a collision-limit estimate on ωB97M(2)//PBE0-D3(BJ) with Lindemann falloff predicts that the gas-phase reaction CH3C(CH3)NCCH → CH3CNCCH + CH3 (remark: not checked against measurements) has an upper-limit log10 k (k in s⁻¹) at 300 °C with 100 Pa of N2 as bath gas of -17.2.

a collision-limit estimate on PBE0-D3(BJ) with Lindemann falloff predicts that the gas-phase reaction dmbd → CH3C(CH2)C(CH2)CH2 + H (dmbd: 2,3-dimethylbutadiene) (remark: not checked against measurements) has an upper-limit log10 k (k in s⁻¹) at 300 °C with 100 Pa of N2 as bath gas of -15.6.

a collision-limit estimate on ωB97M-V//PBE0-D3(BJ) with Lindemann falloff gives the gas-phase reaction SiCl3OCH3 → SiCl3O + CH3 (remark: not checked against measurements) an upper-limit log10 k (k in s⁻¹) at 300 °C with 100 Pa of N2 as bath gas of -18.9.

a collision-limit estimate on PBE0-D3(BJ) with Lindemann falloff gives the gas-phase reaction SiBr3Cl → SiBr2Cl + Br (remark: not checked against measurements) an upper-limit log10 k (k in s⁻¹) at 300 °C with 100 Pa of N2 as bath gas of -16.6.

a collision-limit estimate on r2SCAN-D4//PBE0-D3(BJ) with Lindemann falloff predicts that the gas-phase reaction Al(CH3CH(CH2)CH3)2(CH3) → Al(CH3CH(CH2)CH3)(CH3CHCH2)(CH3) + CH3 (remark: not checked against measurements) has an upper-limit log10 k (k in s⁻¹) at 300 °C with 100 Pa of N2 as bath gas of -6.4.

a collision-limit estimate on ωB97M-V//PBE0-D3(BJ) with Lindemann falloff predicts that the gas-phase reaction Al(C2H5)I2 → Al(C2H5)I + I (remark: not checked against measurements) has an upper-limit log10 k (k in s⁻¹) at 300 °C with 100 Pa of N2 as bath gas of -13.4.

transition-state theory on ωB97M-V//PBE0-D3(BJ) with Lindemann falloff gives the gas-phase reaction Al(N(CH3)2)2(EtCp) → Al(cyclo[C(CHCH3)CHCHCHCH])(N(CH3)2) + HN(CH3)2 (remark: this method missed its lab check on main-group rates; the saddle lies below the separated products) an upper-limit log10 k (k in s⁻¹) at 300 °C with 100 Pa of N2 as bath gas of -2.2.

a collision-limit estimate on CCSD(T)//PBE0-D3(BJ) with Lindemann falloff predicts that the gas-phase reaction Zn(C2H5)Cl → ZnCl + C2H5 (remark: not checked against measurements) has an upper-limit log10 k (k in s⁻¹) at 300 °C with 100 Pa of N2 as bath gas of -9.6.

a collision-limit estimate on r2SCAN-D4//PBE0-D3(BJ) with Lindemann falloff predicts that the gas-phase reaction HfBr4 → HfBr3 + Br (remark: not checked against measurements) has an upper-limit log10 k (k in s⁻¹) at 300 °C with 100 Pa of N2 as bath gas of -22.6.

a collision-limit estimate on ωB97M-V//PBE0-D3(BJ) with Lindemann falloff predicts that the gas-phase reaction CoCl2 → CoCl + Cl (remark: not checked against measurements) has an upper-limit log10 k (k in s⁻¹) at 300 °C with 100 Pa of N2 as bath gas of -25.9.

a collision-limit estimate on r2SCAN-D4//PBE0-D3(BJ) with Lindemann falloff gives the gas-phase reaction RhO2 → RhO + O (remark: not checked against measurements) an upper-limit log10 k (k in s⁻¹) at 300 °C with 100 Pa of N2 as bath gas of -31.0.

a collision-limit estimate on CCSD(T)//PBE0-D3(BJ) with Lindemann falloff predicts that the gas-phase reaction Ni(CO)4 → Ni(CO)3 + CO (remark: not checked against measurements; the program warned about an electronic state) has an upper-limit log10 k (k in s⁻¹) at 300 °C with 100 Pa of N2 as bath gas of 4.2.

a collision-limit estimate on r2SCAN-D4//PBE0-D3(BJ) with Lindemann falloff gives the gas-phase reaction SiH3OCH(CH3)2 → SiH3OCHCH3 + CH3 (remark: not checked against measurements) an upper-limit log10 k (k in s⁻¹) at 300 °C with 100 Pa of N2 as bath gas of -10.4.

a collision-limit estimate on ωB97M-V//PBE0-D3(BJ) with Lindemann falloff gives the gas-phase reaction CH3CHCCCH2 → CH2CHCCCH2 + H (remark: not checked against measurements) an upper-limit log10 k (k in s⁻¹) at 300 °C with 100 Pa of N2 as bath gas of -12.8.

a collision-limit estimate on r2SCAN-D4//PBE0-D3(BJ) with Lindemann falloff gives the gas-phase reaction CH3CH(CH3)CH(CH3)CH3 → 2 CH3CHCH3 (remark: not checked against measurements) an upper-limit log10 k (k in s⁻¹) at 300 °C with 100 Pa of N2 as bath gas of -6.5.

a collision-limit estimate on PBE0-D3(BJ) with Lindemann falloff predicts that the gas-phase reaction Si(CH3)3(OCH(CH2N(CH3)2)(CH3)) → Si(CH3)3(OCHCH3) + CH3N(CH2)CH3 (remark: not checked against measurements) has an upper-limit log10 k (k in s⁻¹) at 300 °C with 100 Pa of N2 as bath gas of -5.9.

a collision-limit estimate on r2SCAN-D4//PBE0-D3(BJ) with Lindemann falloff gives the gas-phase reaction Ir(EtCp)(CO)2 → Ir(CO)2 + EtCp (remark: not checked against measurements; spin-orbit coupling is treated only roughly) an upper-limit log10 k (k in s⁻¹) at 300 °C with 100 Pa of N2 as bath gas of -15.1.

a collision-limit estimate on PBE0-D3(BJ) with Lindemann falloff gives the gas-phase reaction CH2CCHCCH → CHCCHCCH + H (remark: not checked against measurements) an upper-limit log10 k (k in s⁻¹) at 300 °C with 100 Pa of N2 as bath gas of -14.9.

a collision-limit estimate on ωB97M-V//PBE0-D3(BJ) with Lindemann falloff predicts that the gas-phase reaction Al(CH3CH(CH3)O)(C2H5)2 → Al(CH3CH(CH3)O)(C2H5)(CH2) + CH3 (remark: not checked against measurements) has an upper-limit log10 k (k in s⁻¹) at 300 °C with 100 Pa of N2 as bath gas of -12.5.

a collision-limit estimate on ωB97M(2)//PBE0-D3(BJ) with Lindemann falloff predicts that the gas-phase reaction SiH3N(C(CH3)(NCH(CH3)2))(CH(CH3)2) → SiH3N(C(CH3)(NCH(CH3)2))(CHCH3) + CH3 (remark: not checked against measurements) has an upper-limit log10 k (k in s⁻¹) at 300 °C with 100 Pa of N2 as bath gas of -10.4.

a collision-limit estimate on ωB97M(2)//PBE0-D3(BJ) with Lindemann falloff predicts that the gas-phase reaction Co(iPr-amd)2 → Co(iPr-amd) + iPr-amd (iPr-amd: N,N'-diisopropylacetamidinate) (remark: not checked against measurements) has an upper-limit log10 k (k in s⁻¹) at 300 °C with 100 Pa of N2 as bath gas of -16.3.

a collision-limit estimate on PBE0-D3(BJ) with Lindemann falloff predicts that the gas-phase reaction WO2F2 → WOF2 + O (remark: not checked against measurements; the products need a change of spin) has an upper-limit log10 k (k in s⁻¹) at 300 °C with 100 Pa of N2 as bath gas of -44.3.

a collision-limit estimate on ωB97M-V//PBE0-D3(BJ) with Lindemann falloff predicts that the gas-phase reaction Al(CH3CH(CH3)O)Cl2 → Al(CH3CH(CH3)O)Cl + Cl (remark: not checked against measurements) has an upper-limit log10 k (k in s⁻¹) at 300 °C with 100 Pa of N2 as bath gas of -28.3.

a collision-limit estimate on ωB97M-V//PBE0-D3(BJ) with Lindemann falloff gives the gas-phase reaction Al(CH3CH(CH2)CH3)2(dmap) → Al(CH3CH(CH2)CH3)(dmap) + CH3CH(CH2)CH3 (dmap: 1-dimethylamino-2-propoxide) (remark: not checked against measurements) an upper-limit log10 k (k in s⁻¹) at 300 °C with 100 Pa of N2 as bath gas of -11.9.

a collision-limit estimate on r2SCAN-D4//PBE0-D3(BJ) with Lindemann falloff gives the gas-phase reaction BHBr2 → BHBr + Br (remark: not checked against measurements) an upper-limit log10 k (k in s⁻¹) at 300 °C with 100 Pa of N2 as bath gas of -25.5.

a collision-limit estimate on r2SCAN-D4//PBE0-D3(BJ) with Lindemann falloff gives the gas-phase reaction Rh(CH2CHCH2)(CO)2 → Rh(CH2CHCH2)(CO) + CO (remark: not checked against measurements) an upper-limit log10 k (k in s⁻¹) at 300 °C with 100 Pa of N2 as bath gas of -1.3.

a collision-limit estimate on CCSD(T)//PBE0-D3(BJ) with Lindemann falloff predicts that the gas-phase reaction Al(CH3CH(CH2)CH3)2I → Al(CH3CH(CH2)CH3)I + CH3CH(CH2)CH3 (remark: not checked against measurements) has an upper-limit log10 k (k in s⁻¹) at 300 °C with 100 Pa of N2 as bath gas of -8.9.

a collision-limit estimate on ωB97M(2)//PBE0-D3(BJ) with Lindemann falloff predicts that the gas-phase reaction SiBr3I → SiBr2I + Br (remark: not checked against measurements) has an upper-limit log10 k (k in s⁻¹) at 300 °C with 100 Pa of N2 as bath gas of -16.7.

a collision-limit estimate on ωB97M(2)//PBE0-D3(BJ) with Lindemann falloff predicts that the gas-phase reaction MoH2Cp2 → MoH2Cp + Cp (remark: not checked against measurements; far from the other functionals; a ground state's spin is unsure; the products need a change of spin) has an upper-limit log10 k (k in s⁻¹) at 300 °C with 100 Pa of N2 as bath gas of -26.4.

a collision-limit estimate on ωB97M-V//PBE0-D3(BJ) with Lindemann falloff gives the gas-phase reaction Mo(CH2CHCH2)Cp(CO)2 → MoCp(CO)2 + CH2CHCH2 (remark: not checked against measurements; a ground state's spin is unsure) an upper-limit log10 k (k in s⁻¹) at 300 °C with 100 Pa of N2 as bath gas of -9.7.

a collision-limit estimate on r2SCAN-D4//PBE0-D3(BJ) with Lindemann falloff gives the gas-phase reaction MoO2I2 → MoOI2 + O (remark: not checked against measurements) an upper-limit log10 k (k in s⁻¹) at 300 °C with 100 Pa of N2 as bath gas of -38.6.

a collision-limit estimate on ωB97M(2)//PBE0-D3(BJ) with Lindemann falloff predicts that the gas-phase reaction CuO → Cu + O (remark: not checked against measurements) has an upper-limit log10 k (k in s⁻¹) at 300 °C with 100 Pa of N2 as bath gas of -18.7.